First-principles data

[r²SCAN] K3NaCd2F9 [P-3m1]: E_f = -2.6 eV/atom
[r²SCAN] intermetallic BaMgZn [C2/m]: color coordinate L* = 77, a* = 3, CIELAB b* = -8, colour coordinate C* (CIELAB) = 8
[r²SCAN] Hf6Zr3N [Cmc21]: Hf 5d PDOS per atom integrated over occupied states = 2.9, centre of gravity of the occupied Hf 5d states with respect to the Fermi energy = -1.59 eV, Zr 4d PDOS per atom integrated over occupied states = 3.0, centre of gravity of the occupied Zr 4d states with respect to the Fermi energy = -1.60 eV, N 2p PDOS per atom integrated over occupied states = 4.1, centre of gravity of the occupied N 2p states with respect to the Fermi energy = -5.13 eV
[r²SCAN] lanthanum gold germanide (La2Au2Ge3) [Cmcm]: density of states at the Fermi level = 0.25 per eV per atom
[r²SCAN] Zr2TiNbO [P4/mmm]: saturation magnetisation μ_0M_s = 0.057 T, electron spin polarisation at εF = 13 %
[r2SCAN+rVV10] SrAcGaS4 [P21/m]: energy separation between the two highest valence bands = 0.26 eV
[r2SCAN+rVV10] strontium calcium magnesium chloride (SrCaMg2Cl8) [P2/m]: E_f = -2.5 eV/atom
[r²SCAN] ThCr2Si2-type PrCo2Si2: imaginary part of the interband dielectric function at 3 eV = 10, imaginary part of the interband dielectric function at 5 eV = 8.7
[r²SCAN] hafnium zirconium bismuth arsenide (HfZrBiAs) [P63mc]: imaginary part of the interband dielectric function at 0.5 eV = 57, imaginary part of the interband dielectric function at 0.75 eV = 41, imaginary part of the interband dielectric function at 1 eV = 33, imaginary part of the interband dielectric function at 1.25 eV = 28, imaginary part of the interband dielectric function at 1.5 eV = 20, imaginary part of the interband dielectric function at 2 eV = 17
[r2SCAN+rVV10] rubidium potassium chloride (Rb5KCl6) [C2/m]: energy separation between the two highest valence bands = 0.00 eV
[r²SCAN] La2Ni4As3P [P-4m2] (remark: metallic, and in good metals electrons carry most of the heat): bulk modulus divided by modulus of rigidity = 2.05, longitudinal wave velocity = 5.21 km/s, transverse acoustic velocity = 2.83 km/s, average speed of sound = 3.16 km/s, θD = 368 K, minimal lattice thermal conductivity (k_min) = 0.93 W/m-K
[r2SCAN + SOC] SrTeSe3 [Pnma]: hole-band spin splitting = 0.00 meV, spin-splitting parameter α of the valence band = 0.00 eV Å, spin-splitting energy ΔE (CB) = 0.00 meV, k-linear conduction-band spin-splitting coefficient = 0.00 eV Å
[r²SCAN] lanthanum palladium germanide (LaPd2Ge) [Pnma]: average QTAIM charge of La = 1.55 e, average QTAIM charge of Pd = -0.68 e, average QTAIM charge of Ge = -0.19 e
[r²SCAN] intermetallic HfNi14Ga [P4/mmm]: cell volume per atom = 11 Å³/atom
[r2SCAN shifted to the HSE06 gap + SOC] K2U3O8(TeO3)2 [P-1]: long-wavelength limit of the optical refractive index n∞ = 1.90, high-frequency dielectric constant = 3.60, real refractive index (589 nm) = 1.94, birefringence Δn at long wavelengths = 0.114, birefringence value (Δn) at λ = 589 nm = 0.128, Abbe's number = 25
[r2SCAN+rVV10] magnesium scandium telluride (MgSc2Te4) [Fd-3m]: bulk elastic modulus = 49 GPa
[r2SCAN+rVV10] rubidium bismuth selenide (Rb8Bi2Se) [Immm]: electron effective mass for density of states calculations = 0.15 mₑ, effective conduction band density of states (300 K) = 1.5e+18 per cm³, ΔE to next CB = 1.26 eV, effective mass of holes = 2.6 mₑ, hole density-of-states effective mass = 3.4 mₑ, valence band effective density of states Nv at 300 K = 1.6e+20 per cm³
[r²SCAN] lithium holmium oxide (LiHoO2) [P21/c]: 44 component of the elastic stiffness tensor in Voigt notation = 60.3 GPa, 55 component of the elastic stiffness tensor in Voigt notation = 63.6 GPa, 66 component of the elastic stiffness tensor in Voigt notation = 52.8 GPa, 15 component of the elastic stiffness tensor in Voigt notation = 39.3 GPa, 25 component of the elastic stiffness tensor in Voigt notation = 3.1 GPa, 35 component of the elastic stiffness tensor in Voigt notation = 26.7 GPa
[r²SCAN] intermetallic NiAuBi3 [C2/m]: reflectance (λ = 450 nm) = 60 %, reflectance (λ = 550 nm) = 62 %, reflectance (λ = 633 nm) = 62 %, reflectance (λ = 650 nm) = 63 %
[r²SCAN] rubidium yttrium fluoride (RbY3F10) [P63mc]: average QTAIM charge of Rb = 0.92 e, average QTAIM charge of Y = 2.41 e, average QTAIM charge of F = -0.82 e
[r2SCAN+U shifted to the HSE06 gap] Tl2Ni(SO4)2·6H2O [P21/c]: long-wavelength limit of the optical refractive index n∞ = 1.64, high-frequency dielectric constant = 2.70, real refractive index (589 nm) = 1.66, birefringence Δn at long wavelengths = 0.011, birefringence value (Δn) at λ = 589 nm = 0.012, Abbe's number = 49 [experiment: refractive index 1.6183 (at 589 nm, middle principal value), size of the birefringence 0.02 (monoclinic Tutton's salt, single crystal, at 589 nm)]
[r2SCAN+rVV10] AlPS4 (aluminum thiophosphate) [P21/c]: average QTAIM charge of Al = 2.34 e, average QTAIM charge of P = 1.49 e, average QTAIM charge of S = -0.96 e
[r2SCAN+rVV10] C20H16Br2Fe2 [P21/c]: average QTAIM charge of Fe = 0.83 e, average QTAIM charge of C = -0.14 e, average QTAIM charge of H = 0.09 e, average QTAIM charge of Br = -0.08 e
[r2SCAN+rVV10] Ba4BiSbO [I4mm]: 11 component of the elastic stiffness tensor in Voigt notation = 67.7 GPa, 12 component of the elastic stiffness tensor in Voigt notation = 22.9 GPa, 13 component of the elastic stiffness tensor in Voigt notation = 20.6 GPa, 33 component of the elastic stiffness tensor in Voigt notation = 54.8 GPa, 44 component of the elastic stiffness tensor in Voigt notation = 17.6 GPa, 66 component of the elastic stiffness tensor in Voigt notation = 26.7 GPa
[r2SCAN+U] barium titanium oxide (BaTi4O6) [Pmm2]: cell volume per atom = 12 Å³/atom
[r2SCAN+rVV10] palladium gold fluoride (Pd2AuF6) [C2/m]: shear modulus = 10.5 GPa, tensile modulus = 28.4 GPa, Poisson's coefficient ν = 0.35, crystal density = 6.32 g/cm^3, bulk modulus = 29.5 GPa, AU = 4.3
[r²SCAN] lanthanum magnesium palladium phosphide (La2MgPd4P3) [P-4m2]: imaginary part of the interband dielectric function at 3 eV = 12, imaginary part of the interband dielectric function at 5 eV = 7.4
[r²SCAN] intermetallic Zr4NbNi5Sn5 [R3m]: ωp = 1.68 eV, √⟨v_F²⟩ = 2.71 ×10⁵ m/s, ρλ = 47.5 ×10⁻¹⁶ Ω m², smallest intraband plasma frequency = 0.97 eV, largest principal plasma frequency = 1.95 eV, resistivity–mean free path product along the best axis = 35.8 ×10⁻¹⁶ Ω m²
[r2SCAN shifted to the HSE06 gap] ternesite (calcium sulfosilicate): refractive index n along [100] at λ = 589 nm = 1.67, index of refraction for b-polarized light (589 nm) = 1.67, refractive index for 589 nm light polarised parallel to the c-axis = 1.66 [experiment: refractive index 1.64 (ternesite, greatest principal value, natural mineral), refractive index 1.638 (silicocarnotite type, at 589 nm, middle principal value)]
[r2SCAN+rVV10] C15H16ClCuN3O2 [P-1]: cell volume per atom = 9 Å³/atom
[r²SCAN] LaMg5Ag2 [Immm]: average Bader volume of La = 27.6 Å³, average Bader volume of Mg = 12.7 Å³, average Bader volume of Ag = 48.6 Å³
[r²SCAN] monoclinic zinc diarsenide: shear modulus = 34.7 GPa, tensile modulus = 87.4 GPa, Poisson's coefficient ν = 0.26, crystal density = 5.12 g/cm^3, bulk modulus = 60.3 GPa, AU = 0.43 [experiment: density 4.94 g/cm³ (monoclinic), bulk modulus 56 GPa]